Relaxed structures from a DFT study of these cases:
- N on O's site with added H near the interface of amorphous HfO2 on amorphous In2O3
- N on O's site near the interface of amorphous HfO2 on amorphous In2O3

They can include metastable forms and reference structures, such as a clean host or a free molecule. Learned potentials proposed many of the starting structures, and made any amorphous part.

A periodic cell (HHf40In52NO157, charge +5, net moment 1 μB), relaxed in r2SCAN:
251
Lattice="11 0 0 0 11 0 0 0 26.2338" pbc="T T T"
O 7.66 3.665 0.063
O 4.177 6.236 0.338
Hf 5.927 5.216 0.364
In 2.09 5.5 0.397
O 9.626 7.072 0.434
Hf 7.751 8.078 0.352
O 5.778 9.322 0.413
O 10.712 4.454 0.493
O 0.998 0.832 0.624
In 9.719 0.128 0.688
O 7.645 0.881 0.744
O 2.594 3.562 1.061
In 3.974 8.132 1.107
O 2.438 9.569 1.175
In 5.693 0.26 1.487
In 0.627 2.824 1.586
O 7.156 6.582 1.584
O 3.755 1.235 1.678
In 0.416 8.407 1.729
O 8.576 9.435 1.662
O 1.994 6.98 1.951
O 9.855 1.779 2.075
In 7.931 2.656 2.052
In 9.853 5.552 2.098
O 5.438 4.65 2.23
In 2.131 0.191 2.525
O 6.028 2.099 2.607
In 4.06 3.171 2.752
O 0.593 4.566 3.025
O 4.567 7.654 3.093
O 8.409 4.419 3.156
O 0.448 10.042 3.227
O 10.599 7.165 3.283
In 6.15 6.283 3.362
O 1.242 1.859 3.494
In 7.701 9.691 3.519
O 5.683 10.328 3.493
O 8.118 0.835 3.879
In 1.824 6.246 3.851
In 10.215 0.975 4.093
O 3.162 4.554 4.323
O 7.361 7.73 4.401
In 6.171 1.211 4.544
O 4.288 2.226 4.668
In 4.306 8.971 4.652
O 2.877 10.573 4.659
In 1.18 3.559 4.827
O 9.258 9.65 4.859
In 9.497 7.609 4.961
O 6.218 5.329 5.229
O 2.414 7.857 5.207
O 10.141 2.868 5.27
In 8.377 4.054 5.251
In 1.045 9.584 5.26
In 4.733 3.994 5.846
O 0.993 5.605 5.753
O 6.819 2.82 5.872
O 10.926 0.301 6.017
O 8.902 5.955 6.019
In 3.345 1.069 6.152
O 5.535 0.206 6.385
In 6.712 6.96 6.444
O 4.906 8.16 6.492
O 1.744 2.507 6.615
O 10.848 8.524 6.653
In 9.224 10.116 6.916
In 2.627 6.649 7.014
O 7.611 8.734 7.244
In 10.685 2.029 7.284
In 10.542 5.557 7.297
O 4.381 2.474 7.456
O 4.169 5.271 7.508
In 6.584 1.748 7.643
N 2.688 10.523 7.717
O 8.745 0.989 7.811
O 9.58 3.766 7.791
In 5.593 9.705 7.875
O 1.444 5.007 8.249
O 1.453 10.669 8.22
In 2.757 3.413 8.444
O 7.221 5.919 8.364
O 3.579 10.495 8.713
O 10.158 6.962 8.843
O 2.037 7.58 8.808
In 0.35 8.823 8.845
In 8.101 7.742 9.118
O 6.629 3.17 9.223
O 9.376 9.612 9.159
O 6.351 0.368 9.261
In 5.542 5.093 9.268
O 5.949 8.348 9.34
O 1.229 2.183 9.382
In 8.573 4.004 9.613
In 8.376 0.312 10.013
In 0.902 5.986 9.969
O 4.082 3.816 10.14
H 2.993 7.668 10.091
In 2.057 0.459 10.321
O 10.291 4.752 10.542
O 9.289 2.083 10.64
In 5.419 1.988 10.668
O 0.946 9.789 10.786
O 3.304 7.581 11.05
In 0.241 2.979 11.093
O 7.793 7.584 11.205
In 5.408 8.122 11.239
O 5.498 6.011 11.281
O 3.668 1.166 11.398
O 7.606 4.335 11.477
O 1.706 4.774 11.609
O 0.303 7.181 11.56
O 8.866 10.285 11.946
O 6.865 1.135 11.953
In 3.729 5.116 11.971
In 9.541 8.272 12.051
In 1.773 8.499 12.213
O 1.042 1.357 12.271
In 8.242 2.696 12.543
In 7.39 5.999 12.636
In 10.943 5.468 12.898
O 10.265 3.529 12.996
In 10.506 0.043 13.076
O 4.564 3.494 13.08
O 5.785 8.848 13.107
In 2.966 2.151 13.189
In 7.163 10.422 13.293
O 9.271 6.702 13.441
O 0.028 9.042 13.435
O 3.128 8.947 13.638
O 9.187 1.459 14.002
O 3.811 5.973 14.002
O 1.644 3.627 14.218
O 7.175 3.44 14.293
O 6.375 6.114 14.452
O 3.676 0.887 14.648
Hf 0.044 2.55 14.723
O 0.674 6.313 14.678
O 8.663 9.189 14.712
Hf 4.544 7.932 14.757
O 0.555 0.531 14.876
Hf 5.354 4.229 14.857
In 2.245 10.346 14.949
O 6.853 0.351 15.138
Hf 10.385 7.989 15.23
Hf 2.338 5.403 15.459
Hf 7.911 2.153 15.723
O 9.644 3.552 15.742
O 1.197 8.714 15.745
O 6.171 8.403 15.816
O 3.582 3.809 15.925
O 3.851 9.632 16.17
Hf 4.901 0.541 16.277
O 5.877 2.524 16.342
O 9.173 6.447 16.263
O 3.333 7.049 16.257
Hf 7.147 6.81 16.454
Hf 8.075 9.997 16.501
O 9.162 0.761 16.596
O 0.856 2.28 16.665
O 5.758 5.28 16.676
O 10.029 9.29 16.932
O 1.662 4.956 17.318
Hf 9.347 4.687 17.369
Hf 2.307 8.421 17.409
O 6.285 10.677 17.498
Hf 0.036 0.677 17.557
O 8.02 3.153 17.576
O 3.624 1.116 17.668
Hf 2.533 3.058 17.682
O 7.8 8.307 17.75
O 1.512 10.326 17.873
Hf 6.219 3.929 18.047
O 0.647 7.404 18.112
O 7.616 5.578 18.273
O 4.361 3.413 18.57
O 10.576 4.394 18.84
Hf 9.95 8.545 18.879
O 8.506 10.292 18.87
O 1.463 1.59 19.025
O 10.034 1.511 19.119
O 3.17 8.997 19.209
Hf 6.579 9.617 19.162
Hf 2.912 0.08 19.412
Hf 1.182 5.762 19.364
O 5.823 7.794 19.378
O 3.107 6.259 19.497
O 2.106 3.837 19.642
O 9.015 7.161 19.94
O 4.974 10.674 19.931
O 6.13 4.37 20.124
Hf 0.212 2.869 20.193
Hf 7.119 6.335 20.247
O 10.533 9.856 20.276
Hf 8.921 0.511 20.509
Hf 4.007 7.606 20.505
Hf 4.093 3.59 20.554
O 0.464 7.361 20.625
O 7.213 1.732 20.676
O 3.667 1.63 20.839
O 7.196 10.168 21.116
O 0.274 4.835 21.225
O 8.426 5.055 21.296
O 1.937 10.676 21.255
O 9.57 2.402 21.448
O 5.456 6.575 21.47
Hf 5.63 0.703 21.572
Hf 0.841 9.022 21.75
Hf 7.447 3.439 21.892
Hf 9.891 6.454 21.852
O 1.093 2.378 22.013
O 3.191 4.642 21.988
O 2.762 8.028 22.042
O 7.783 7.499 22.058
O 5.378 2.789 22.208
O 9.345 0.018 22.448
O 10.012 8.42 22.667
Hf 2.509 1.012 22.82
O 4.274 10.849 22.785
Hf 8.075 9.441 22.945
Hf 1.343 4.354 23.013
O 6.45 4.759 23.245
O 0.712 6.402 23.203
Hf 10.25 1.678 23.348
Hf 6.378 6.796 23.397
O 6.805 0.318 23.58
Hf 4.443 4.335 23.647
O 8.263 2.878 23.668
O 6.15 8.835 23.652
O 2.982 2.764 23.831
O 4.454 6.415 23.814
O 0.842 0.509 23.877
O 9.305 6.137 23.927
O 1.133 8.95 23.865
Hf 2.588 7.265 23.992
O 10.87 3.507 24.084
O 2.508 5.144 24.534
Hf 5.009 10.231 24.597
Hf 10.475 7.715 24.729
O 8.607 8.831 24.848
O 3.151 0.395 24.889
O 9.312 1.079 25.081
Hf 7.351 1.681 25.1
In 9.286 4.449 25.122
O 3.468 8.854 25.056
O 6.834 6.603 25.374
O 4.997 3.725 25.511
Hf 1.674 10.179 25.479
O 5.447 0.989 25.668
O 1.262 7.216 25.682
In 3.535 2.177 25.922
O 10.843 9.455 26.22

A periodic cell (HHf40In52NO157, charge +4), relaxed in r2SCAN:
251
Lattice="11 0 0 0 11 0 0 0 26.2338" pbc="T T T"
O 10.845 9.417 0.019
O 7.664 3.644 0.075
O 4.176 6.21 0.332
Hf 7.751 8.048 0.339
Hf 5.926 5.189 0.373
In 2.081 5.484 0.401
O 9.588 7.009 0.38
O 5.773 9.315 0.406
O 10.72 4.436 0.505
O 1.005 0.803 0.626
In 9.711 0.103 0.676
O 7.637 0.869 0.751
O 2.59 3.551 1.069
In 3.982 8.11 1.098
O 2.443 9.554 1.193
In 5.682 0.257 1.487
In 0.632 2.801 1.598
O 7.186 6.538 1.581
O 3.747 1.226 1.677
O 8.576 9.405 1.651
In 0.467 8.436 1.786
O 2.013 6.967 1.952
O 9.871 1.741 2.065
In 7.937 2.609 2.104
In 9.828 5.54 2.092
O 5.426 4.635 2.235
In 2.154 0.168 2.57
O 6.004 2.09 2.623
In 4.049 3.153 2.779
O 0.579 4.555 3.037
O 4.632 7.637 3.061
O 8.406 4.398 3.173
O 10.586 7.155 3.257
O 0.472 10.024 3.306
In 6.191 6.244 3.364
O 1.262 1.855 3.497
In 7.681 9.67 3.493
O 5.686 10.318 3.48
O 8.103 0.857 3.821
In 1.808 6.21 3.837
In 10.214 0.898 4.076
O 3.172 4.539 4.337
O 7.384 7.707 4.398
In 6.166 1.188 4.561
In 4.331 8.946 4.614
O 2.952 10.569 4.593
O 4.279 2.203 4.713
In 1.17 3.542 4.84
O 9.185 9.686 4.865
In 9.538 7.648 4.961
O 2.442 7.826 5.136
O 10.134 2.826 5.239
O 6.265 5.3 5.234
In 8.411 4.06 5.289
In 1.186 9.607 5.413
O 1.032 5.587 5.772
O 6.837 2.801 5.889
In 4.784 3.953 5.863
O 10.914 0.291 5.99
O 8.965 5.974 6.029
In 3.322 1.067 6.222
O 5.566 0.186 6.396
In 6.751 6.947 6.437
O 4.893 8.088 6.462
O 10.8 8.519 6.625
O 1.715 2.584 6.68
In 2.774 6.611 6.894
In 9.193 10.123 6.918
In 10.675 2.005 7.251
In 10.608 5.602 7.346
O 7.576 8.74 7.27
N 2.423 10.455 7.414
O 4.385 2.455 7.512
O 4.257 5.241 7.501
In 6.582 1.728 7.665
O 8.743 0.991 7.829
O 9.63 3.785 7.753
In 5.534 9.675 7.875
O 1.259 10.758 8.163
O 1.591 5.186 8.294
O 7.249 5.948 8.353
In 2.771 3.457 8.485
O 2.163 7.797 8.543
O 3.424 10.196 8.475
H 2.823 8.501 8.733
In 0.312 8.874 8.822
O 10.272 6.992 8.902
In 8.079 7.76 9.143
O 6.686 3.164 9.239
O 9.328 9.612 9.187
O 6.303 0.366 9.28
In 5.616 5.078 9.303
O 5.899 8.364 9.393
O 1.339 2.208 9.518
In 8.659 3.953 9.62
In 2.227 0.362 10.049
In 8.342 0.31 10.06
In 1.022 5.96 10.082
O 4.124 3.832 10.161
O 10.414 4.661 10.457
In 5.387 2.006 10.675
O 9.305 2.062 10.668
O 1.11 9.745 10.693
In 0.271 2.895 11.212
O 3.207 7.206 11.229
O 7.879 7.578 11.198
In 5.174 8.027 11.225
O 5.596 5.97 11.304
O 3.611 1.144 11.375
O 7.708 4.373 11.472
O 0.318 7.153 11.587
O 1.711 4.667 11.707
O 6.844 1.143 11.941
In 3.728 5.197 12
In 9.6 8.305 12.016
O 8.851 10.299 11.974
In 1.847 8.474 12.165
In 8.229 2.709 12.55
In 7.44 6.048 12.622
O 0.881 1.459 12.765
O 10.209 3.595 13.033
In 10.984 5.477 12.961
O 4.526 3.511 13.08
O 5.754 8.781 13.058
In 2.929 2.183 13.171
In 7.078 10.39 13.245
O 0.124 9.027 13.416
O 9.326 6.786 13.483
In 10.297 10.917 13.455
O 3.138 9.009 13.64
O 9.147 1.517 14.059
O 3.908 5.98 14.103
O 7.12 3.37 14.281
O 1.629 3.732 14.287
O 6.516 6.031 14.484
O 8.766 9.369 14.62
O 3.607 0.924 14.665
Hf 0.082 2.558 14.693
O 0.705 6.331 14.734
Hf 5.357 4.246 14.847
Hf 4.519 8.01 14.792
In 2.201 10.368 14.939
O 6.809 0.333 15.109
O 0.437 0.472 15.205
Hf 10.399 7.957 15.214
Hf 2.376 5.413 15.506
Hf 7.904 2.143 15.738
O 9.629 3.539 15.736
O 6.257 8.42 15.726
O 1.193 8.718 15.757
O 3.59 3.804 15.953
O 3.859 9.651 16.144
Hf 4.884 0.569 16.266
O 9.163 6.44 16.267
O 3.349 7.094 16.304
O 5.873 2.514 16.374
Hf 7.139 6.776 16.446
Hf 8.029 9.969 16.475
O 9.093 0.724 16.636
O 0.85 2.383 16.679
O 5.73 5.28 16.692
O 9.966 9.205 16.9
Hf 9.351 4.669 17.361
O 1.706 4.996 17.367
Hf 2.272 8.426 17.431
Hf 0.053 0.709 17.476
O 6.253 10.664 17.485
O 8.019 3.153 17.591
O 3.606 1.11 17.673
Hf 2.536 3.071 17.698
O 7.743 8.294 17.75
O 1.472 10.325 17.892
Hf 6.213 3.922 18.052
O 0.636 7.409 18.141
O 7.611 5.569 18.272
O 4.365 3.394 18.594
O 10.583 4.39 18.837
Hf 9.915 8.546 18.866
O 8.485 10.269 18.866
O 1.459 1.598 19.01
O 10.031 1.498 19.102
O 3.157 9.001 19.22
Hf 6.556 9.616 19.156
Hf 2.893 0.084 19.417
Hf 1.181 5.758 19.387
O 5.806 7.796 19.395
O 3.106 6.251 19.54
O 2.103 3.832 19.667
O 9.017 7.145 19.934
O 4.959 10.68 19.932
O 6.128 4.367 20.132
Hf 0.202 2.856 20.183
Hf 7.112 6.331 20.241
O 10.504 9.834 20.288
Hf 8.922 0.501 20.49
Hf 4 7.613 20.525
Hf 4.088 3.584 20.57
O 7.205 1.722 20.674
O 0.471 7.344 20.658
O 3.648 1.625 20.854
O 7.182 10.16 21.115
O 0.26 4.822 21.235
O 8.415 5.049 21.296
O 1.915 10.674 21.258
O 9.561 2.395 21.441
O 5.45 6.564 21.475
Hf 5.625 0.695 21.577
Hf 0.822 9.016 21.76
Hf 7.441 3.429 21.89
Hf 9.883 6.443 21.856
O 1.077 2.365 22.019
O 3.181 4.631 22.004
O 7.775 7.495 22.051
O 2.753 8.032 22.061
O 5.373 2.779 22.212
O 9.336 0.013 22.441
O 10.002 8.408 22.676
Hf 2.498 1 22.825
O 4.264 10.836 22.786
Hf 8.069 9.435 22.941
Hf 1.331 4.34 23.02
O 6.441 4.747 23.25
O 0.698 6.384 23.223
Hf 10.238 1.67 23.342
Hf 6.372 6.783 23.393
O 6.796 0.309 23.583
O 8.256 2.863 23.667
Hf 4.434 4.327 23.658
O 6.145 8.824 23.651
O 2.974 2.75 23.839
O 4.445 6.407 23.813
O 0.831 0.501 23.886
O 9.284 6.121 23.916
O 1.121 8.942 23.879
Hf 2.579 7.255 24.002
O 10.858 3.496 24.093
O 2.503 5.128 24.54
Hf 5.006 10.22 24.599
Hf 10.467 7.693 24.739
O 8.604 8.828 24.849
O 3.147 0.378 24.892
O 9.3 1.059 25.078
Hf 7.345 1.678 25.11
In 9.284 4.45 25.139
O 3.463 8.84 25.067
O 6.806 6.592 25.375
O 4.998 3.702 25.514
Hf 1.666 10.171 25.494
O 5.442 0.979 25.668
O 1.258 7.197 25.688
In 3.526 2.162 25.93

A periodic cell (HHf40In52NO157, charge +3, net moment 1 μB), relaxed in r2SCAN:
251
Lattice="11 0 0 0 11 0 0 0 26.2338" pbc="T T T"
O 10.861 9.343 0.016
O 7.722 3.645 0.084
O 9.527 6.851 0.213
O 4.193 6.145 0.288
Hf 7.747 8.002 0.273
O 10.827 4.361 0.437
Hf 5.938 5.15 0.359
In 2.095 5.395 0.38
O 5.813 9.279 0.355
O 1.024 0.708 0.635
In 9.736 0.048 0.663
O 7.685 0.858 0.771
O 2.651 3.462 1.08
In 4.061 8.037 1.089
O 2.506 9.482 1.187
In 5.77 0.172 1.532
O 7.186 6.512 1.517
In 0.685 2.685 1.584
O 8.579 9.348 1.611
O 3.776 1.097 1.719
In 0.63 8.36 1.74
In 9.879 5.461 1.97
O 2.14 6.849 1.96
O 9.892 1.665 2.058
In 7.954 2.676 2.115
O 5.458 4.554 2.218
O 6.036 1.999 2.62
In 2.223 0.037 2.671
In 4.12 3.026 2.822
O 0.582 4.393 2.991
O 10.547 7.118 3.031
O 4.963 7.696 2.965
O 8.402 4.56 3.183
O 0.576 9.828 3.344
In 6.388 6.1 3.357
O 1.25 1.713 3.545
In 7.863 9.348 3.52
O 6.005 10.307 3.553
In 1.905 6.006 3.805
In 10.248 0.93 4.113
O 8.245 1.884 4.095
O 3.122 4.346 4.375
O 7.694 7.529 4.453
In 6.336 1.198 4.637
In 4.526 8.875 4.572
O 3.08 10.395 4.664
O 4.358 2.083 4.763
O 8.984 10.434 4.839
In 1.167 3.445 4.877
In 9.756 7.035 4.911
O 2.692 7.54 5.006
In 8.545 3.703 5.234
O 5.867 5.52 5.234
In 1.308 9.148 5.346
O 0.508 5.595 5.448
O 10.338 2.588 5.533
In 4.78 3.907 5.935
O 0.832 0.098 6.068
O 6.764 2.982 6.066
O 8.792 5.641 6.119
O 10.472 8.467 6.236
In 3.303 1.025 6.267
O 5.856 0.184 6.459
In 6.883 6.762 6.517
O 5.011 8.123 6.49
O 1.804 2.673 6.761
In 9.07 10.097 6.886
In 3.225 6.924 7.048
O 7.623 8.617 7.287
In 10.662 5.548 7.357
O 0.151 10.92 7.377
O 1.966 8.481 7.47
In 10.795 2.051 7.611
O 4.416 2.478 7.556
O 4.369 5.284 7.636
O 8.736 1.016 7.841
In 6.601 1.761 7.761
H 2.537 9.992 7.792
In 5.705 9.669 7.925
O 9.769 3.795 7.981
N 2.917 10.916 8.053
O 1.71 5.427 8.224
In 2.824 3.578 8.477
O 7.397 5.82 8.546
In 0.329 8.891 8.644
O 10.345 7.013 8.83
O 4.063 10.573 8.91
In 8.137 7.721 9.183
O 9.377 9.568 9.19
O 5.897 8.149 9.305
O 6.486 0.346 9.417
O 6.652 3.156 9.384
In 5.63 5.088 9.433
O 1.183 2.282 9.46
In 8.593 4.113 9.679
In 8.501 0.349 10.008
In 2.225 0.5 9.998
In 1.009 5.974 10.089
O 4.06 3.868 10.213
O 1.16 9.791 10.433
O 10.357 4.787 10.601
In 5.367 1.898 10.672
O 9.26 2.155 10.721
O 3.081 7.218 11
In 5.061 8.099 11.124
O 7.86 7.667 11.219
In 0.204 2.946 11.261
O 3.523 1.234 11.412
O 5.518 6.059 11.385
O 7.678 4.499 11.556
O 0.28 7.238 11.55
O 1.66 4.687 11.725
In 3.668 5.217 11.993
In 9.586 8.411 11.99
In 1.825 8.568 12.018
O 8.818 10.394 11.967
O 6.705 1.263 12.147
In 8.15 2.788 12.584
In 7.352 6.196 12.656
O 0.825 1.5 12.785
In 10.869 5.548 12.896
O 5.711 8.802 12.983
O 4.486 3.57 13.132
O 10.158 3.65 13.091
In 2.892 2.238 13.197
In 7.001 10.449 13.208
O 0.148 9.125 13.357
O 9.281 6.901 13.488
In 10.207 10.959 13.522
O 3.109 8.979 13.554
O 9.096 1.586 14.087
O 3.799 6.031 14.055
O 1.614 3.745 14.302
O 7.121 3.489 14.361
O 6.362 6.152 14.491
O 8.765 9.439 14.59
O 3.565 0.929 14.654
Hf 0.051 2.596 14.699
O 0.627 6.329 14.717
Hf 4.516 8 14.732
In 2.16 10.357 14.84
Hf 5.315 4.283 14.858
O 6.782 0.354 15.12
O 0.418 0.498 15.221
Hf 10.361 7.973 15.179
Hf 2.318 5.442 15.476
O 6.252 8.478 15.688
O 1.161 8.732 15.717
Hf 7.871 2.168 15.756
O 9.615 3.558 15.781
O 3.56 3.845 15.962
O 3.818 9.656 16.085
Hf 4.851 0.566 16.245
O 9.1 6.46 16.247
O 3.339 7.107 16.276
O 5.834 2.525 16.378
Hf 7.09 6.816 16.458
Hf 7.994 9.989 16.458
O 9.07 0.735 16.64
O 0.837 2.411 16.687
O 5.699 5.307 16.709
O 9.921 9.182 16.875
Hf 9.317 4.699 17.373
O 1.681 5.019 17.358
Hf 2.264 8.457 17.379
Hf 0.043 0.733 17.461
O 6.22 10.676 17.488
O 7.992 3.169 17.613
O 3.58 1.104 17.662
Hf 2.522 3.092 17.681
O 7.693 8.318 17.742
O 1.429 10.327 17.892
Hf 6.184 3.932 18.048
O 0.639 7.427 18.12
O 7.579 5.589 18.272
O 4.349 3.374 18.591
O 10.565 4.406 18.837
Hf 9.925 8.559 18.85
O 8.481 10.273 18.857
O 1.447 1.601 19.011
O 10.017 1.512 19.095
Hf 6.548 9.622 19.146
O 3.145 9 19.183
Hf 2.875 0.086 19.404
Hf 1.183 5.766 19.357
O 5.792 7.802 19.38
O 3.111 6.235 19.543
O 2.091 3.839 19.651
O 9.018 7.149 19.898
O 4.94 10.667 19.937
O 6.106 4.366 20.126
Hf 0.195 2.862 20.174
Hf 7.101 6.333 20.226
O 10.505 9.836 20.282
Hf 8.921 0.502 20.479
Hf 3.989 7.622 20.501
Hf 4.082 3.575 20.562
O 0.478 7.343 20.639
O 7.204 1.717 20.669
O 3.643 1.616 20.849
O 7.176 10.162 21.107
O 0.26 4.821 21.229
O 8.41 5.038 21.252
O 1.919 10.662 21.254
O 9.56 2.392 21.441
O 5.434 6.569 21.451
Hf 5.618 0.687 21.57
Hf 9.88 6.432 21.817
Hf 0.828 9.007 21.754
Hf 7.448 3.42 21.883
O 1.082 2.355 22.009
O 3.178 4.609 22.001
O 7.768 7.493 22.013
O 2.755 8.02 22.055
O 5.372 2.765 22.201
O 9.338 0.005 22.428
O 10.007 8.395 22.649
Hf 2.505 0.99 22.827
O 4.273 10.829 22.787
Hf 8.073 9.425 22.92
Hf 1.33 4.327 23.003
O 6.439 4.737 23.21
O 0.705 6.374 23.225
Hf 10.242 1.655 23.339
Hf 6.361 6.77 23.355
O 6.806 0.29 23.597
Hf 4.439 4.295 23.65
O 6.155 8.808 23.633
O 8.247 2.845 23.668
O 2.996 2.719 23.845
O 9.274 6.098 23.83
O 4.44 6.382 23.786
O 0.841 0.487 23.885
O 1.131 8.922 23.875
Hf 2.587 7.235 24.001
O 10.85 3.488 24.062
O 2.51 5.098 24.527
Hf 5.027 10.2 24.603
Hf 10.476 7.66 24.706
O 8.626 8.817 24.818
O 3.166 0.349 24.899
O 9.318 1.028 25.069
Hf 7.368 1.656 25.128
In 9.309 4.481 25.122
O 3.482 8.809 25.053
O 6.788 6.559 25.329
O 5.061 3.642 25.481
Hf 1.686 10.142 25.5
O 5.475 0.933 25.703
O 1.264 7.16 25.709
In 3.597 2.1 25.959

A periodic cell (HHf40In52NO157, charge +6), relaxed in r2SCAN:
251
Lattice="11 0 0 0 11 0 0 0 26.2338" pbc="T T T"
O 10.879 9.467 -0.001
O 7.632 3.607 0.055
Hf 5.988 5.137 0.343
O 4.253 6.206 0.326
Hf 7.8 8.048 0.346
In 2.212 5.491 0.393
O 9.696 7.101 0.401
O 5.822 9.304 0.418
O 10.539 4.372 0.544
O 1.044 0.853 0.606
In 9.716 0.092 0.688
O 7.663 0.853 0.761
O 2.579 3.538 1.084
In 4.039 8.116 1.054
O 2.471 9.537 1.161
In 5.726 0.221 1.519
In 0.59 2.828 1.61
O 7.426 6.397 1.581
O 3.787 1.212 1.712
In 0.488 8.326 1.672
O 8.582 9.399 1.681
O 2.089 6.94 1.951
O 9.882 1.674 2.129
In 7.967 2.592 2.082
In 9.709 5.544 2.082
O 5.472 4.589 2.199
In 2.106 0.189 2.437
O 6.072 2.033 2.68
In 4.105 3.116 2.794
O 4.762 7.616 2.984
O 0.536 4.491 3.052
O 8.419 4.302 3.235
O 10.642 7.103 3.23
In 6.28 6.184 3.315
O 0.541 9.982 3.258
O 1.262 1.772 3.532
O 5.724 10.279 3.545
In 7.751 9.627 3.555
In 1.785 6.125 3.797
O 8.162 0.751 3.978
In 10.27 0.863 4.156
O 3.165 4.462 4.317
O 7.512 7.628 4.36
In 6.209 1.136 4.622
In 4.336 8.85 4.56
O 4.329 2.153 4.732
In 1.204 3.47 4.843
O 9.34 9.597 4.889
In 9.628 7.534 4.96
O 2.971 10.466 4.955
O 2.45 7.749 5.095
O 6.296 5.188 5.168
O 10.194 2.728 5.318
In 8.421 3.906 5.321
In 1.119 9.504 5.264
O 0.961 5.529 5.74
In 4.79 3.92 5.875
O 6.834 2.718 5.975
O 8.96 5.874 6.003
O 0.044 0.198 6.214
In 3.37 1.044 6.251
In 6.893 6.784 6.349
O 5.086 7.974 6.288
O 5.615 0.122 6.538
O 10.922 8.462 6.642
O 1.785 2.467 6.664
In 2.562 6.545 6.913
In 9.279 10.058 6.942
In 10.561 5.417 7.339
O 7.713 8.57 7.281
In 10.726 1.99 7.368
O 4.167 5.275 7.393
O 4.386 2.405 7.541
In 5.734 9.368 7.708
In 6.561 1.641 7.764
O 9.511 3.672 7.755
O 8.747 0.894 7.88
O 1.458 4.944 8.28
O 7.308 5.748 8.385
O 2.883 10.877 8.35
In 2.801 3.386 8.524
O 2.076 7.593 8.628
O 10.223 6.897 8.77
In 0.391 8.728 8.802
N 3.79 10.147 8.822
In 8.23 7.572 9.102
In 5.366 5.659 9.189
O 5.657 7.864 9.17
O 9.468 9.529 9.168
O 6.625 2.968 9.303
O 6.587 10.854 9.3
O 1.151 2.145 9.376
In 8.448 4.016 9.574
H 6.01 0.086 10.045
In 8.617 0.275 10.042
In 1.027 6.022 9.976
O 4.061 4.243 10.082
O 3.811 10.061 10.061
O 10.221 4.781 10.452
O 1.03 9.864 10.537
In 2.017 0.649 10.616
O 9.286 2.113 10.672
In 5.444 2.819 11.081
In 0.186 3.047 11.118
O 7.798 7.636 11.1
In 5.062 8.176 11.119
O 3.117 7.312 11.231
O 3.68 1.627 11.32
O 5.522 6.135 11.372
O 0.206 7.262 11.432
O 7.388 4.258 11.482
O 1.617 4.771 11.644
O 6.723 1.282 11.888
In 3.617 5.401 12.018
In 9.48 8.355 12.018
O 8.723 10.353 12.033
In 1.721 8.573 12.073
O 1.062 1.514 12.428
In 8.261 2.709 12.541
In 7.337 6.073 12.541
In 10.905 5.572 12.854
O 5.652 8.916 12.939
O 10.197 3.642 13.007
O 4.59 3.687 12.979
In 6.816 10.599 13.127
In 2.945 2.354 13.213
O 9.224 6.768 13.395
O 0.047 9.027 13.375
O 3.058 9.124 13.527
In 10.04 10.79 13.724
O 9.166 1.584 14.071
O 3.851 6.081 14.08
O 1.622 3.763 14.236
O 7.103 3.312 14.279
O 6.53 5.973 14.452
O 3.663 0.993 14.607
Hf 0.04 2.635 14.679
O 0.671 6.335 14.681
Hf 4.42 8.097 14.725
O 8.796 9.292 14.687
Hf 5.394 4.266 14.857
In 2.194 10.462 14.855
O 6.832 0.344 15.085
O 0.463 0.577 15.077
Hf 10.398 7.937 15.259
Hf 2.362 5.459 15.483
O 6.186 8.411 15.572
O 1.159 8.82 15.72
Hf 7.899 2.156 15.764
O 9.617 3.569 15.752
O 3.581 3.836 15.882
O 3.812 9.713 16.09
O 9.129 6.45 16.246
Hf 4.879 0.617 16.261
O 3.312 7.155 16.268
O 5.867 2.539 16.38
Hf 7.09 6.804 16.382
Hf 8.018 9.961 16.491
O 9.132 0.708 16.598
O 0.853 2.421 16.648
O 5.712 5.299 16.682
O 9.923 9.118 16.961
Hf 9.319 4.716 17.379
O 1.731 5.026 17.353
Hf 2.274 8.512 17.387
Hf 0.052 0.788 17.505
O 6.259 10.723 17.468
O 3.575 1.132 17.644
O 8.013 3.167 17.605
Hf 2.535 3.103 17.686
O 7.549 8.325 17.671
O 1.407 10.355 17.932
Hf 6.213 3.954 18.063
O 0.695 7.424 18.099
O 7.59 5.602 18.264
O 4.359 3.422 18.573
O 10.59 4.439 18.822
O 8.509 10.241 18.867
O 1.453 1.645 18.999
Hf 10.049 8.576 18.951
O 10.015 1.543 19.095
Hf 6.559 9.642 19.142
O 3.168 9.024 19.189
Hf 2.892 0.115 19.421
Hf 1.212 5.787 19.36
O 5.804 7.839 19.447
O 3.139 6.237 19.575
O 2.101 3.862 19.652
O 9.002 7.211 19.908
O 4.959 10.725 19.906
O 6.121 4.399 20.127
Hf 0.195 2.903 20.186
Hf 7.108 6.368 20.242
O 10.531 9.925 20.345
Hf 8.921 0.517 20.495
Hf 4.009 7.637 20.527
Hf 4.084 3.633 20.555
O 0.44 7.431 20.593
O 7.214 1.756 20.673
O 3.652 1.664 20.84
O 7.182 10.19 21.109
O 0.269 4.873 21.221
O 8.42 5.08 21.286
O 1.947 10.697 21.252
O 9.571 2.417 21.443
Hf 5.625 0.73 21.55
O 5.452 6.574 21.492
Hf 9.879 6.482 21.847
Hf 0.844 9.059 21.782
Hf 7.449 3.456 21.892
O 1.088 2.399 22.005
O 3.179 4.654 22.006
O 7.786 7.511 22.055
O 2.751 8.056 22.054
O 5.375 2.819 22.2
O 9.313 0.047 22.453
O 10.008 8.44 22.676
Hf 2.52 1.043 22.813
O 4.283 10.869 22.775
Hf 8.067 9.456 22.945
Hf 1.333 4.367 23.011
O 0.707 6.425 23.204
Hf 10.254 1.681 23.342
O 6.466 4.76 23.284
Hf 6.383 6.799 23.404
O 6.799 0.316 23.595
Hf 4.443 4.338 23.647
O 8.265 2.867 23.667
O 6.157 8.836 23.653
O 2.978 2.775 23.841
O 4.458 6.422 23.817
O 0.852 0.501 23.852
O 9.297 6.137 23.919
O 1.138 8.948 23.882
Hf 2.598 7.27 23.99
O 10.875 3.509 24.088
O 2.51 5.151 24.531
Hf 5.028 10.253 24.584
Hf 10.492 7.703 24.728
O 3.169 0.403 24.881
O 8.615 8.83 24.862
O 3.488 8.857 25.048
O 9.328 1.078 25.091
Hf 7.362 1.666 25.116
In 9.26 4.425 25.095
O 6.818 6.615 25.404
O 4.983 3.705 25.508
Hf 1.694 10.183 25.462
O 5.461 0.977 25.704
O 1.29 7.203 25.702
In 3.529 2.165 25.943
